Simulation summary

Calculations on ZnBe3Se4 (space group P-43m) (+1.5% isotropic strain within the (110) plane) with r2SCAN yield a calculated electronic band gap of 3.1 eV.
Calculations on Al2BeSiN4 (space group I-42m) with r2SCAN yield a cell length a of 4.221 Å, a lattice parameter c of 8.444 Å, a volumetric mass density of 3.247 g/cm3 and a mean nearest-neighbor separation of 1.793 Å.
Calculations on AlHf2TaB8 (space group P6/mmm) (at the lattice parameters of TaNb2AlB8) with HSE06 yield an electronic DOS in a window of about ±0.4 eV centered on the Fermi energy of 0.133 states/eV per atom.
Calculations on AlGa2B2N5 (space group Imm2) with MS-PBEl (remark: doubtful: it includes the strain energy of another functional's geometry) yield a formation energy per atom of -0.6 eV/atom.
With PBEsol, we obtain for AuCo2Fe2Ti (space group Imm2) (+2% isotropic strain within the (001) plane) (remark: doubtful; without LO-TO splitting) an ω_max(Γ) of 345 1/cm.
Calculations on Cu4YMg (space group F-43m) (at the lattice parameters of MgYCo4) with rVV10 yield an electronic DOS in a window of about ±0.2 eV centered on the Fermi energy of 0.452 states/eV per atom.
With r2SCAN, we obtain for Lu2S (space group P4/nmm) a bulk resistivity × MFP, c direction of 20.49 10⁻¹⁶ Ω m².
With HSE06, we obtain for CdTaHf (space group P4/nmm) a V/N of 21 Å³/atom.
Calculations on ordered Zn0.5Hg0.5Se (space group Cm) (uniaxially strained by +2% along [001], zero transverse strain) with r2SCAN yield an elastic strain energy of 2.694 meV atom⁻¹ and a tension-positive uniaxial stress of 1.645 GPa.
With SevenNet-l3i5 (machine-learned potential), we obtain for ZnCd3Mg2O6 (space group C2) a vt (polycrystal) of 2.241 km s⁻¹ and a Debye temperature from elastic wave velocities of 288.8 K.
With PET-MAD-S 1.6 (machine-learned potential), we obtain for AlGa2N2P (space group Imm2) a bulk modulus B of 141 GPa.
Calculations on Cd2Mg2KP3 (space group R-3m) with r2SCAN0 yield a calculated electronic band gap of 2.3 eV.
With r2SCAN, we obtain for YScNb2O8 (space group P2) a harmonic average of the effective mass of holes over crystal directions of 1.871 mₑ and a frequency of the highest optical mode at Γ in the computed cell of 814.0 1/cm.
With LDA, we obtain for ordered Pb2Cd0.5Hg0.5S2Se (space group P1) an E_mix (ref. Pb2CdS2Se and Pb2HgS2Se, both Cm) of 0.514 meV atom⁻¹.
Calculations on Ag2Au5Cd (space group Immm) with MACE-MPA-0 (machine-learned potential) yield a V/N of 18 Å³/atom.
With r2SCAN, we obtain for Au2PtPd3Hf2 (space group C222) an electronic DOS in a window of about ±0.4 eV centered on the Fermi energy of 0.282 states/eV per atom, a frequency of the highest optical mode at Γ in the computed cell of 187.0 1/cm and an E_mix (ref. HfPd2Au and HfPt2Au, both I4/mmm) of -8.627 meV atom⁻¹.
With LAK, we obtain for ordered Cd0.5Hg0.25Zn0.25S (space group R3m) (ε_[1-100] = +3%, uniaxial) a calculated electronic band gap of 1.2 eV.
Calculations on In3AlNAs3 (space group Pmm2) (at 2 GPa) with r2SCAN yield an electronic DOS in a window of about ±0.2 eV centered on the Fermi energy of 0.020 states/eV per atom.
Calculations on ordered CuGa0.5Al0.5O2 (space group P-3m1) (under 4 GPa) with PBEsol yield a V/N of 10 Å³/atom.
Calculations on rhombohedral NbKO3 (space group R3m) (-2% isotropic strain within the (0001) plane) with r2SCAN yield an elastic strain energy of 10.01 meV atom⁻¹ and a half-trace of the in-plane stress tensor (compression negative) of -6.400 GPa.
With SCAN, we obtain for VGaO4 (space group I-4) (remark: doubtful: it includes the strain energy of another functional's geometry) a formation energy per atom of -2.3 eV/atom.
Calculations on AlMn (space group Pm-3m) (+2% biaxial (111) strain at constant perpendicular cell length) with LDA yield a wavenumber of the lowest-lying optical phonon at the Brillouin zone centre (negative if imaginary) of 321.5 1/cm.
With PBEsol, we obtain for Al7NAs6 (space group R3) a formation energy per atom of -0.5 eV/atom.
With B1WC, we obtain for SnCd2O4 (space group Pbam) a calculated electronic band gap of 1.9 eV.